Computed values

Within ωB97M-V//ωB97X-D3(BJ), the gas-phase fragmentation of precursor ion [CH$_{2}$FBr]⁻ (a loose complex) to product ion [CH$_{2}$Br]⁻ by neutral loss of F (remark: not checked against measurements) is found to have an energy of dissociation at 0 K of 4.44 eV. Within ωB97M-V//ωB97X-D3(BJ), formation of the F⁺ fragment ion from gaseous ZrHF$_{2}$⁺ by neutral loss of ZrHF (remark: not checked against measurements) is found to have an energy of dissociation at 0 K of 16.68 eV.